First-principles data

According to vdW-DF2, AlHMe2 adsorbed on bare NiSi(010), in the setting Pnma, whose b is the shortest axis (coverage 0.89 per nm², reacted: split into AlCH4 (on Ni and Si) and CH3 (on Si), 1 Al-C bond opened) (remark: not checked against measurements; the thin slab distorts; counts from the monomer, though the vapour can be largely dimers; the surface is metastable, as it has a lower form; other products may be lower) has an E_ads for reactive adsorption from the gas phase (negative if exothermic) of -1.79 eV.

According to r²SCAN, m-ZrO2 (space group P21/c) with substitutional La at 6.25% and Al at 6.25% of cation sites plus charge-compensating vacancies at 3.12% of O sites (no applied stress, one SQS realization with cell contents Zr28La2Al2O62) (remark: not checked against measurements) has a smallest pseudocubic lattice constant of 5.178 Å, an intermediate axis length of the pseudocubic unit cell of 5.231 Å and a longest pseudocubic lattice parameter of 5.301 Å.